Computed values

- orthorhombic KNbO₃, at p = 7.5 GPa: DFT-HSE06 conduction-band effective mass 0.45 m0
- monoclinic Ga₄B₂N₄AsP (space group Cm): DFT-r2SCAN conduction-band effective mass 0.23 m0